{"compound": "SrAgCrSe3", "space_group": "P21/m", "system": "Pb-on-Ag substitution, on 1 of 4 sublattice sites", "method": "HSE06", "remark": "doubtful", "calculated largest spacing between adjacent energy levels near the Fermi level [eV]": 0.695}
{"compound": "Sr3Au3Al2", "space_group": "P21/m", "system": "Cu substituting for Au (8-fold site), 1 in 12", "method": "r2SCAN+SOC", "mean density of states in a window of roughly ±0.4 eV centred on E_F [states/eV per atom]": 0.553}
{"compound": "CuO2Br", "space_group": "R-3m", "method": "PBEsol+DMFT", "largest screened d-shell local moment in the paramagnetic phase [μB]": 0.640, "largest instantaneous d-electron local moment [μB]": 0.970, "mass enhancement m*/m": 2.615}
{"compound": "Rh2CuAl", "space_group": "Fm-3m", "system": "Pt-on-Cu substitution, on 1 of 8 sublattice sites", "method": "SevenNet-0 (machine-learned potential)", "substitution energy [eV]": 0.23}
{"compound": "ScAgAs2", "space_group": "P4/nmm", "system": "(101) surface, film 10.7 angstroms in thickness", "method": "HSE06", "mean density of states in a window of roughly ±0.2 eV centred on E_F [states/eV per atom]": 0.264}
{"compound": "rock-salt InN", "space_group": "Fm-3m", "method": "r2SCAN", "lattice parameter along the a axis [angstrom]": 4.655}
{"compound": "Si3CSn2", "space_group": "Cm", "method": "HSE06", "mean density of states in a window of roughly ±0.4 eV centred on E_F [states/eV per atom]": 0.036}
{"compound": "fluorite-type PtSn2", "system": "(311) surface, film 9.7 angstroms in thickness", "method": "HSE06", "calculated band gap [eV]": 0.00}
{"compound": "CuMnZrS4", "space_group": "Imma", "system": "N-on-S substitution (next to 1 Cu, 1 Mn and 2 Zr), on 1 of 16 sublattice sites", "method": "HISS", "total spin magnetic moment of the cell [μB]": 15, "largest local spin magnetic moment μ_spin [μB]": 4.149}
{"compound": "Ti6N", "space_group": "P-31m", "system": "O-on-N substitution, on 1 of 4 sublattice sites", "method": "LDA", "mean density of states in a window of roughly ±0.4 eV centred on E_F [states/eV per atom]": 0.988}
{"compound": "LaScPd2", "space_group": "P4/mmm", "system": "neutral La-on-Pd antisite, 32-atom cell, from the pure elements", "method": "optB88-vdW", "remark": "doubtful: it includes the strain energy of another functional's geometry", "energy of formation [eV]": 2.80}
{"compound": "RbScGaF7", "space_group": "Amm2", "method": "HSE06+BSE", "electron–hole binding energy of the lowest direct excitonic state [eV]": 1.521, "optical gap (lowest bright exciton) [eV]": 6.181, "refractive index at 589 nm including excitonic effects": 1.603}
{"compound": "La2RuSi", "space_group": "R3m", "system": "(11-20) surface, 4.2 Å film", "method": "HSE06", "mean density of states in a window of roughly ±0.2 eV centred on E_F [states/eV per atom]": 0.721}
{"compound": "CsRbPdH4", "space_group": "I-4m2", "method": "SevenNet-l3i5 (machine-learned potential)", "G_H [GPa]": 4.31, "Hill-averaged Young's modulus [GPa]": 11.42, "highest phonon frequency at q = 0 for the cell used in the calculation [cm-1]": 1891, "mixing enthalpy with respect to I4/mmm Rb2PdH4 and I4/mmm Cs2PdH4 [meV/atom]": 5.978, "Poisson's ratio from the Hill-averaged bulk and shear moduli": 0.325, "longitudinal wave speed c_L in a polycrystal [km/s]": 2.281}
{"compound": "MgCu4Zn3", "space_group": "P4/mmm", "method": "HSE06", "mean density of states in a window of roughly ±0.4 eV centred on E_F [states/eV per atom]": 0.215}
{"compound": "MnCuZn6", "space_group": "P4/mmm", "system": "neutral Cu vacancy defect, supercell of 32 atoms", "method": "PBEsol", "mean density of states in a window of roughly ±0.4 eV centred on E_F [states/eV per atom]": 0.385, "spin polarization near E_F [%]": -25.51, "total spin magnetic moment of the cell [μB]": 11.96, "largest local spin magnetic moment μ_spin [μB]": 3.031}
{"compound": "IrNi2Zn4", "space_group": "I4/mmm", "system": "Mn-on-Ir substitution, on 1 of 4 sublattice sites", "method": "PBEsol", "substitution energy [eV]": 1.32}
{"compound": "ZrAuCu", "space_group": "P-6m2", "system": "(11-20) surface, film 8.9 angstroms in thickness", "method": "PBEsol", "γ_surf [J/m^2]": 2.07}
{"compound": "CoNi3Cu2", "space_group": "P3m1", "method": "r2SCAN", "magnetization M [μB/atom]": 0.64}
{"compound": "TaPdZn2", "space_group": "P4/mmm", "system": "(110) surface, film 8.1 angstroms in thickness", "method": "SevenNet-0 (machine-learned potential)", "γ_surf [J/m^2]": 1.61}
{"compound": "AlB2P2As", "space_group": "C2", "system": "(100) surface, film 15.4 angstroms in thickness", "method": "HSE12s+SOC", "calculated band gap [eV]": 1.12}
{"compound": "BaMnRhP2", "space_group": "I-4m2", "method": "r2SCAN", "calculated band gap [eV]": 0.00}
{"compound": "In2Cu2Hf2SeS5", "space_group": "Pm", "method": "r2SCAN", "formation energy per atom [eV atom⁻¹]": -1.07}
{"compound": "CoPt3", "space_group": "I4/mmm", "system": "(100) surface, film 7.6 angstroms in thickness", "method": "WC", "remark": "doubtful: it includes the strain energy of another functional's geometry", "γ_surf [J/m^2]": 2.60}
{"compound": "RbCoO6I", "space_group": "P312", "method": "PBEsol", "mean density of states in a window of roughly ±0.4 eV centred on E_F [states/eV per atom]": 0.413, "spin polarization near E_F [%]": -73.62, "largest local spin magnetic moment μ_spin [μB]": 0.686}
{"compound": "Sn2S3Te", "system": "Sb-on-S substitution (site 2 of 3) in a sheet, on 1 of 18 sublattice sites", "method": "r2SCAN+SOC", "remark": "doubtful", "E_vac − E_F [eV]": 5.68}
{"compound": "Mn3Co4Pt", "space_group": "P-4m2", "system": "Ga-on-Co substitution (site 3 of 3), on 1 of 16 sublattice sites", "method": "r2SCAN", "remark": "doubtful", "lattice parameter along the a axis [angstrom]": 3.672, "unit-cell edge length c [angstrom]": 7.471, "mean dopant-site bond length (CN = 12) [angstrom]": 2.588, "per-atom volume change ΔV/V_0 [%]": 0.685}
{"compound": "Sc5Fe", "space_group": "C2/m", "system": "(100) surface, film 15.3 angstroms in thickness", "method": "r2SCAN+rVV10", "mean density of states in a window of roughly ±0.2 eV centred on E_F [states/eV per atom]": 1.115}
{"compound": "Mg2Hg2SeTe3", "space_group": "Pm", "method": "vdW-DF3-opt2", "formation energy per atom [eV atom⁻¹]": -0.50}
{"compound": "MoCrC", "space_group": "P3m1", "system": "(11-20) surface, film 4.4 angstroms in thickness", "method": "r2SCAN", "calculated band gap [eV]": 0.00}
{"compound": "Pt2Si", "space_group": "I4/mmm", "system": "Sb substituting for Pt, 1 in 16", "method": "r2SCAN+SOC", "substitution energy [eV]": 3.77}
{"compound": "Y3Cu4Si4", "space_group": "C2/m", "system": "Co substituting for Cu, 1 in 12", "method": "r2SCAN", "remark": "doubtful", "substitution energy [eV]": 0.19}